DFT results

Q: What does HSE06 hybrid DFT give for Al1 Mg3 O8 Sc1 Si1 (Cm)?
A: The formation energy referenced to the Cm phases of Mg3Sc2SiO8 and Mg3Al2SiO8 is 26.96 meV per atom.